When CsHgF6 (C2/m) is calculated with HSE06, the computed VBM–CBM gap is 1.63 eV.